According to DFT-HSE06, K4H2O2BrCl in Pm has a calculated minimum direct energy gap of 5.290 eV.

At the DFT-HSE06 level, Al7As2Sb5 in R3m (+2% uniaxial deformation along [11-20]) shows a calculated minimum direct energy gap of 0.980 eV, an energy relative to the unstrained structure of 3.071 meV per atom and a σ (uniaxial, tension positive) of 1.778 GPa.

At the SCAN+rVV10 level, BeAg2Br4 in I-42m shows a calculated minimum direct energy gap of 2.732 eV.

At the vdW-DF-cx level, the magnesium cadmium oxide Mg2CdO3 in P-3m1 (biaxially strained by +1.6% in the (10-10) plane, cell otherwise fixed) shows a calculated minimum direct energy gap of 2.023 eV.